Within PBEsol ΔSCF on r²SCAN+rVV10 geometries, a surface Ti atom (bonded to 5 N, and to C of the adsorbate; level with the adsorbate-free surface's top heavy atom) beside intact adsorbed acetone on bare TiN(100) surface (adsorbed at an areal density of 0.86/nm²) (remark: its lab check passed, but had no case like this) is found to have a core-level Ti 2p3/2 binding-energy shift (relative to the substrate's own line) of 0.11 eV.
the Si-Si oxidation step for Si in NH3/H2O2/H2O solution (cluster model: Si(OH)3-SiH3) (1 mol dm⁻³ preassociated etchant, 3 further water molecules treated explicitly, oxidation in more than one elementary step) was studied in r²SCAN-D4/SMD//B3LYP-D4 (remark: this method missed its lab check; the change with temperature is unreliable), where its log10 of the Eyring rate per bond in s⁻¹ (80 °C, 1 mol/L of preassociated etchant) equals 5.1.
the gas-phase reaction In(OtBu) → In + OtBu was studied in PBE0-D3(BJ) (remark: not checked against measurements; spin-orbit coupling is treated only roughly), where its bond dissociation enthalpy at 298 K equals 325.5 kJ/mol and its reaction entropy at 298 K and 1 bar equals 115 J/(mol K).
An N atom (in C6H18HfN3; bonded to 2 C and Hf; one of 2 alike) of the adsorbed product of the step N-Hf(NEtMe)3* + NH3 → N-Hf(NH2)(NEtMe)2* + HNEtMe (earlier: Hf(NEtMe)4 binds at N-H and loses NEtMe as HNEtMe) on (0001) surface of β-Si3N4 with NH2 and NH coverages of 6.0 and 6.0 nm⁻² (adsorbed at an areal density of 0.67/nm²) was studied in r²SCAN ΔSCF on r²SCAN+rVV10 geometries (remark: its lab check passed, but had no case like this; the product may have lower forms), where its core-level N 1s binding energy (from the vacuum level of the adsorbate-free surface, calibrated to one measured line) equals 401.08 eV, its core-level N 1s binding-energy shift (relative to the substrate's own line) equals 0.66 eV, its initial-state part of the N 1s shift (relative to the substrate's own line) equals 0.34 eV and its final-state (screening) part of the N 1s shift (relative to the substrate's own line) equals 0.32 eV.